Computed values

Task: estimate the HSE06 on r2SCAN+rVV10 geometries result for P42/nmc-phase Hf$_{0.5}$Zr$_{0.5}$O$_{2}$ whose cation sites are 3.12% Be and whose O sites are 1.56% vacant, the vacancies compensating the dopant (zero external stress, random alloy modelled by one Zr$_{16}$Hf$_{15}$BeO$_{63}$ SQS) (remark: not checked against measurements).
Answer: calculated E$_{gap}$ (counting any defect levels) 5.7 eV

Task: estimate the ωB97M-V/SMD//B3LYP-D4 result for Si–Sn bond oxidation in SiH$_{2}$(OH)-SnH$_{3}$ (SiGeSn cluster model) by aqueous H$_{2}$O$_{2}$ (3 additional explicit water molecules, 1 M etchant, stepwise oxidation) (remark: this method missed its lab check; a lower path may exist).
Answer: Gibbs free energy of activation ΔG‡ at 25 °C for the greatest climb from the reactants or any previously reached minimum 82.4 kJ/mol, log10 k (Eyring, per bond, k in s⁻¹, 25 °C, 1 M etchant) -1.7 and Eyring log(k$_{2}$/M⁻¹ s⁻¹) per bond at 25 °C and infinite dilution -1.7

Task: estimate the PBEsol result for a single Cu atom adsorbed on the distorted bare (100) surface of cubic TaN (not reacted with the substrate) (remark: the same calculation in r2SCAN+rVV10 missed its lab check; a soft, vacancy-free slab, unlike the real crystal).
Answer: adatom binding energy E$_{b}$, free-atom reference (positive = bound) 2.39 eV

Task: estimate the HSE06 ΔSCF on r2SCAN+rVV10 geometries result for an N atom (in C11H24HfN3; bonded to 2 C and Hf; N-C 1.43 to 1.44 Å, N-Hf 2.10 Å) of reacted HfCp(NMe2)3 (turned into C11H24HfN3 (with H from the slab, on O)) on hydroxylated monoclinic ZrO2(-111), with 4.5 bridging OH per nm² (coverage 0.75 per nm²) (remark: its lab check passed, but had no case like this; other products may be lower).
Answer: E$_{B}$(N 1s) (adsorbate-free surface E$_{vac}$ = 0, calibrated to one experimental line) 402.04 eV

Task: estimate the HSE06 result for the $\mathrm{Mg_{Ga}}$–$\mathrm{H_{i}}$ center in beta-Ga$_{2}$O$_{3}$ (C2/m, No. 12) (charge +1, spin 1/2, on the Ga site with 6 O at a mean 2.00 Å, about C1 symmetry, nucleus: Mg with 6 O at 1.97 to 2.18 Å, part of the defect, 2.13 Å from the atom with the most spin) (remark: the isotropic part lacks core polarization).
Answer: ²⁵Mg principal hyperfine coupling constant of smallest magnitude 1.61 MHz, intermediate-magnitude principal value of the ²⁵Mg hyperfine tensor 2.48 MHz and largest-magnitude principal value of the ²⁵Mg hyperfine tensor 2.49 MHz

Task: estimate the rev-vdW-DF2 result for the band of the C-H stretch of CH bonded to two C and Cu (one mode per cell) at the reacting site after the step aniline → NHPh* + H* (aniline dissociates at a bond to H) on clean Cu(111) (supercell cross-section 0.9 nm²) (remark: such values missed their lab check in r2SCAN+rVV10; the product may have lower forms).
Answer: harmonic vibrational frequency 3023 cm^-1

Q: What does transition-state theory on r2SCAN+rVV10 give for the reaction O-H* + Hf(NMe2)4 → O-Hf(NMe2)3* + HNMe2 (Hf(NMe2)4 = tetrakis(dimethylamido)hafnium) at a full inhibitor layer of aniline (bound by aniline + OH* → C6H6N* + H2O; 4.3 per nm²) on a-InGaZnO$_{4}$ slab with 6.9 surface OH per nm² (1.16 nm² supercell, gas pressure 10 Pa) (remark: not checked against measurements; a higher saddle may lie on the way; may be too low, as electrons probably enter the slab's coarsely sampled conduction band; one patch of a glass that a learned potential made; the slab has a lower form; with estimated vibrations)?
A: The log10 of the frequency factor for reaction of the adsorbed molecule in s⁻¹ at 250 °C is 9.6 and the base-10 logarithm of the unimolecular rate constant from the adsorbed state in s⁻¹ at 250 °C is -26.9.

Task: estimate the CCSD(T)//ωB97X-D3(BJ) result for gaseous NtBu (name: tert-butylnitrene) (remark: not checked against measurements).
Answer: vertical ionisation energy (VIE) 10.11 eV, adiabatic ionisation potential (AIP) for forming the rearranged cation 6.15 eV, E(neutral) − E(anion) with both at the neutral equilibrium geometry 0.14 eV and vertical electron detachment energy of the anion 0.37 eV

Q: What does r2SCAN+rVV10 give for CO adsorbed on fluorinated bixbyite In$_{2}$O$_{3}$(111) with 3.4 bridging F per nm² (non-dissociative adsorption, θ = 0.56 nm⁻²) (remark: a bond of the surface opens)?
A: The min. d(O–In), adsorbate O to surface In is 2.29 Å, the min. d(C–In), adsorbate C to surface In is 2.20 Å, the min. d(C–O), adsorbate C to surface O is 1.30 Å and the largest change in C-O bond length on adsorption is 0.117 Å.

Task: estimate the TASK result for O-site N near the a-Al$_{2}$O$_{3}$/a-InGaZnO$_{4}$ interface (a-InGaZnO$_{4}$ side of interface 2, d = 2.7 Å) (remark: one site in one model; shallow levels aren't counted; includes a wider rearrangement of the stack).
Answer: stable charge state at the VBM of amorphous InGaZnO$_{4}$ 3 e and stable charge state at the CBM of amorphous InGaZnO$_{4}$ -1 e

Q: What does r2SCAN+rVV10 give for tetragonal HfO$_{2}$ (P42/nmc) with cation sites 6.25% occupied by Y and O sites 1.56% vacant for compensation and 1.56% vacant uncompensated (zero external stress, random alloy modelled by one Hf$_{30}$Y$_{2}$O$_{62}$ SQS) (remark: not checked against measurements; the tetragonal cell is distorted, and is tetragonal only on average; the atoms moved further after the cell was relaxed, which leaves some stress)?
A: The average high-frequency dielectric constant ε$_{∞}$ is 4.85.

Task: estimate the transition-state theory on r2SCAN+rVV10 result for the reaction N-H* + HfCp2Cl2 → N-Hf(C5H5)Cl2* + CpH (with that N pulled off the surface, so that the unit has no bond to the surface; HfCp2Cl2 = dichlorobis(cyclopentadienyl)hafnium) on AlN(0001) with three NH$_{2}$ and one NH$_{3}$ per four surface Al atoms (1.00 nm² supercell, gas pressure 10 Pa) (remark: this method missed its lab check on sticking probabilities; a higher saddle may lie on the way; a lower path may exist; the polar slab has an unscreened field; with estimated vibrations).
Answer: log10 of the frequency factor for reaction of the adsorbed molecule in s⁻¹ at 250 °C 12.4 and base-10 logarithm of the unimolecular rate constant from the adsorbed state in s⁻¹ at 250 °C -16.0

Q: What does ωB97M-V/SMD//B3LYP-D4 give for the third intermediate in the aqueous cleavage of the In-As bond of In(OH)2(H2O)-AsH2 (a cluster model of InAs) by acetic acid (3 further explicit waters, etchant at 1 mol/L, a path on which the metal first binds the new group; at this point: with the bond whole and a new group other than water on the metal)?
A: The WBI of the In–As bond to the leaving group is 0.51, the charge of the central In in Knizia's intrinsic atomic orbital scheme is 1.43 e and the q$_{IAO}$(leaving As) is 0.30 e.

Q: What does PBEsol give for B3-type Al$_{0.83}$Sc$_{0.17}$N with Y at 8.33% cation-site occupancy (zero external stress, random alloy modelled by one Al$_{36}$Sc$_{8}$Y$_{4}$N$_{48}$ SQS) (remark: not checked against measurements)?
A: The E − E$_{wz}$ is 85.6 meV per formula unit.

Task: estimate the r2SCAN-D4//ωB97X-D3(BJ) result for the unimolecular gas-phase decomposition of CoI(CO) to CoI + CO (remark: not checked against measurements).
Answer: BDE at 0 K 2.27 eV

Q: What does r2SCAN-D4/SMD//B3LYP-D4 give for the reaction H$_{2}$SO$_{4}$ + Mo(O)$_{2}$(OH)(OMo(O)$_{2}$(OH)) → S(O)$_{2}$(OH)(OMo(O)$_{2}$(OH)) + Mo(O)$_{2}$(OH)$_{2}$ in water (1 molar in pure water, molecules treated as undissociated, explicit solvent omitted) (remark: checked against only a few measurements)?
A: The ΔG$_{rxn}$ at 25 °C is 20.6 kJ/mol.

Q: What does r2SCAN-D4//PBE0-D3(BJ) give for the gas-phase reaction AlCl → Al + Cl (remark: not checked against measurements)?
A: The DH_298 (bond dissociation enthalpy) is 501.5 kJ/mol.

Task: estimate the r2SCAN-D4//ωB97X-D3(BJ) result for the gas-phase dissociative ionization e⁻ + Pt(CO)3(NH3) → Pt(CO)2(NH3)⁺ + CO + 2 e⁻ (remark: not checked against measurements).
Answer: minimum energy thermochemically required for the reaction at 0 K 8.50 eV

Q: What does LAK on r2SCAN geometries give for an In atom (with a share of the trapped electrons; neighbours O at 2.12, 2.17, 2.26 and 2.28 Å; nearest metal Ga at 2.64 Å; 1.74 Å from the defect) at an O vacancy (charge 0; the missing O was bonded to 1 In and 2 Ga; nearest metals Ga at 1.4 Å, In at 1.7 Å, Ga at 2.9 Å, Zn at 3.3 Å and Ga at 3.4 Å) in amorphous indium gallium zinc oxide with an atomic ratio of In:Ga:Zn = 1:2:1 (remark: such values missed their lab check, which had only other elements; a learned potential made the glass)?
A: The C_Q(¹¹⁵In) is -350 MHz and the asymmetry parameter η of the electric field gradient tensor is 0.33.

Q: What does ωB97M-V//ωB97X-D3(BJ) give for the gas-phase dissociative electron attachment e⁻ + Si(vinyl)F2 → SiF2⁻ + C2H3 (remark: not checked against measurements)?
A: The minimum energy thermochemically required for the reaction at 0 K is 1.72 eV.

Task: estimate the r2SCAN+rVV10 result for α-PbO2-type TiO2 with 4 Al for Ti and 2 O vacancies in 12 formula units (one quasi-random cell, stress-free, space group P1) (remark: not checked against measurements; the α-PbO2-type cell is partly reconstructed; the α-PbO2-type cell's phonons weren't tested).
Answer: mean titanium–ligand distance 1.891 Å, effective coordination number of Ti 4.8, mean aluminum–ligand distance 1.811 Å and effective coordination number of Al 4.5

Q: What does PBE0-D3(BJ)//ωB97X-D3(BJ) give for the N$_{2}$⁺ + NH + 2e⁻ channel in electron ionization of gas-phase HN$_{3}$ (parent molecule: hydrazoic acid)?
A: The minimum energy thermochemically required for the reaction at 0 K is 16.73 eV.

Task: estimate the HSE06 on r2SCAN+rVV10 geometries result for zinc blende AlN with Ca on 16.7% of the cation sites and Zr on 16.7% of the cation sites (stress-free, one quasi-random Al32Ca8Zr8N48 cell) (remark: not checked against measurements).
Answer: valence-band-edge shift from the wurtzite phase, referenced to the anions -0.28 eV and LUMO level relative to the wurtzite phase's LUMO, aligned at the anions -0.14 eV

Task: estimate the ωB97M-V//ωB97X-D3(BJ) result for the gas-phase dissociative ionization e⁻ + GeMe2Br → GeMe2 + Br⁺ + 2 e⁻ (remark: not checked against measurements; a structure keeps a stray imaginary mode).
Answer: minimum energy thermochemically required for the reaction at 0 K 14.16 eV